DFT results

According to HSEsol, Bi2FeAlO6 [P4/mmm] (remark: doubtful) has a total magnetic moment per atom of 0.10 μ_B/atom. According to TPSS, MnCo2Ni [Pmma] (+2% uniaxial strain along [010]) has a total magnetic moment per atom of 1.72 μ_B/atom. According to vdW-DF-cx, NiRuFe2 [R-3m, rhombohedral] (with the lattice vectors of Fe2CoNi) has a total magnetic moment per atom of 0.85 μ_B/atom. At the BLYP level, AuCuO2 [R-3m, rhombohedral] (remark: doubtful: the run may have ended in a false, metastable or unconverged electronic or spin state) shows a total magnetic moment per atom of 0.00 μ_B/atom. According to GGA-PBEsol, B2 FeCo has a total magnetic moment per atom of 2.24 μ_B/atom. As measured, it has a saturation moment per atom of 2.4 μB (nearly complete atomic order). According to r²SCAN, Fe4Ni [I4/mmm] has a total magnetic moment per atom of 2.32 μ_B/atom. In experiments on Fe0.8Ni0.2 (alloy), the saturation moment per atom is 2.22 μB. According to LDA, CoFe4Mn3 [C2/m, monoclinic] (uniaxial strain ∥ [100]: +2%) has a total magnetic moment per atom of 1.65 μ_B/atom. At the LDA level, CoFeB2 [Pmc21, orthorhombic] shows a total magnetic moment per atom of 0.22 μ_B/atom. According to LDA (VWN), AgVTe2 [R-3m] (remark: not the ground state) has a total magnetic moment per atom of 0.52 μ_B/atom. According to GGA-PBEsol, PVO4 [Cmmm, orthorhombic] (-1.2% isotropic strain within the (001) plane) has a total magnetic moment per atom of 0.00 μ_B/atom. At the GGA-PBEsol level, Co2Ag3Cu [P2/m] shows a total magnetic moment per atom of 0.56 μ_B/atom. According to HSEsol, an atomically thin sheet of titanium(III) fluoride (TiF3) (biaxially strained in plane by +2%) has a total magnetic moment per atom of 0.25 μ_B/atom. At the r²SCAN level, FeNa4O3 [Cc, monoclinic] (ferromagnetic (001) sheets with alternating magnetization) shows a total magnetic moment per atom of 0.00 μ_B/atom. At the r²SCAN level, Sn3V2S8Se2 [P3m1, trigonal] (-3% isotropic strain within the (0001) plane) shows a total magnetic moment per atom of 0.14 μ_B/atom. According to BLYP, Sr2RuSnO6 [I4/m] (+0.5% biaxial strain in the (100) plane) (remark: not the ground state) has a total magnetic moment per atom of 0.20 μ_B/atom. At the GGA-PBE level, FeSr3TeO7 [I4mm, tetragonal] shows a total magnetic moment per atom of 0.38 μ_B/atom. According to GGA-PBEsol, chromous chloride (CrCl2) [Pnn2, orthorhombic] (biaxially strained by -2.4% in the (001) plane, cell otherwise fixed) has a total magnetic moment per atom of 0.00 μ_B/atom. At the RPBE level, manganese(II) selenide (MnSe) [P63/mmc, hexagonal] (biaxially strained by +3.6% in the (11-20) plane, cell otherwise fixed) (remark: not the ground state) shows a total magnetic moment per atom of 2.12 μ_B/atom. According to optB86b-vdW, Pt2Pd3Ge2V3 [P3m1] has a total magnetic moment per atom of 0.11 μ_B/atom. According to r²SCAN, FeSb2 [Pnnm] has a total magnetic moment per atom of 0.38 μ_B/atom. According to GGA-PBEsol, PdCo3 [Imm2, orthorhombic] (in the ferromagnetic phase) has a total magnetic moment per atom of 1.43 μ_B/atom. At the PBE0 level, Mn2K2RbF7 [I4/mmm, tetragonal] (+0.5% isotropic strain within the (001) plane) (remark: not the ground state) shows a total magnetic moment per atom of 0.83 μ_B/atom. At the GGA-PBEsol level, ZnAgMn6N2 [P4/mmm, tetragonal] shows a total magnetic moment per atom of 1.05 μ_B/atom. At the GGA-PBE level, CoKO2 [I-4, tetragonal] (+0.75% isotropic strain within the (001) plane) shows a total magnetic moment per atom of 0.00 μ_B/atom.